Calculated properties

Calculations on ordered GeAs0.5P1.5 (Pnma) (temperature: 300, bands: hse06, carriers: holes, doping: 19) with strained cells' levels (r2SCAN, without spin-orbit coupling) yield a holes' deformation potential of 2.5 eV.

Calculations on PbGeTe2 (R3m) (temperature: 600, carriers: holes, doping: 19) with DFT-r2SCAN yield a holes' deformation potential of 2.9 eV and an electronic permittivity, as AMSET was given it of 29.4.

Calculations on In3AsTe3 (R3m) (temperature: 300, bands: hse06, carriers: holes, doping: 19) with strained cells' levels (r2SCAN, without spin-orbit coupling) yield a holes' deformation potential of 1.9 eV.

Calculations on NaScS2 (I41/amd) (temperature: 300, bands: hse06, carriers: holes, doping: 19) with strained cells' levels (r2SCAN, without spin-orbit coupling) yield a holes' deformation potential of 0.8 eV.

With strained cells' levels (r2SCAN, without spin-orbit coupling), we obtain for Li2CoRhS4 (P2/m) (temperature: 300, bands: hse06, carriers: holes, doping: 19) a holes' deformation potential of 0.9 eV.

Calculations on Li2MgS2 (P-3m1) (temperature: 300, bands: hse06, carriers: holes, doping: 19) with strained cells' levels (r2SCAN, without spin-orbit coupling) yield a holes' deformation potential of 3.0 eV.

Calculations on Na3SbS3 (P213) with strained cells' levels (r2SCAN, without spin-orbit coupling) yield a holes' deformation potential of 0.6 eV.

With strained cells' levels (r2SCAN, without spin-orbit coupling), we obtain for Cs2TlBiBr6 (P21/c) (temperature: 300, bands: hse06, carriers: holes, doping: 19) a holes' deformation potential of 3.2 eV.

With DFT-r2SCAN, we obtain for CsNdO2 (P63/mmc) a holes' deformation potential of 2.5 eV, a mobility of holes at 300 K by AMSET along the second-best axis of 3 cm²/(V s), a share of polar phonons in the pure crystal's scattering of holes at 300 K of 97 %, a conductivity with 10¹⁹ holes per cm³ at 300 K by AMSET of 8 S/cm and a mobility with 10¹⁹ holes per cm³ at 300 K by AMSET of 5 cm²/(V s).

With DFT-r2SCAN, we obtain for NaAsTe2 (R-3m) (temperature: 600, carriers: holes, doping: 19) a holes' deformation potential of 2.3 eV and an electronic permittivity, as AMSET was given it of 16.9.

With strained cells' levels (r2SCAN, without spin-orbit coupling), we obtain for LiNbCl6 (R-3) (temperature: 300, bands: hse06, carriers: holes, doping: 19) a holes' deformation potential of 0.7 eV.

Calculations on Li4CaSeS2 (R-3m) (temperature: 300, bands: hse06, carriers: holes, doping: 19) with strained cells' levels (r2SCAN, without spin-orbit coupling) yield a holes' deformation potential of 2.8 eV.

Calculations on K3Au3P2 (R-3m) (temperature: 600, carriers: holes, doping: 19) with DFT-r2SCAN yield a holes' deformation potential of 2.4 eV and an electronic permittivity, as AMSET was given it of 7.9.

With strained cells' levels (r2SCAN, without spin-orbit coupling), we obtain for LiRhSeS (P3m1) (temperature: 300, bands: hse06, carriers: holes, doping: 19) a holes' deformation potential of 0.9 eV.

With strained cells' levels (r2SCAN, without spin-orbit coupling), we obtain for AgBI4 (I-4) (temperature: 300, bands: hse06, carriers: holes, doping: 19) a holes' deformation potential of 1.5 eV.

Calculations on RbKPtTe2 (Imm2) (temperature: 300, bands: hse06, carriers: holes, doping: 19) with strained cells' levels (r2SCAN, without spin-orbit coupling) yield a holes' deformation potential of 1.0 eV.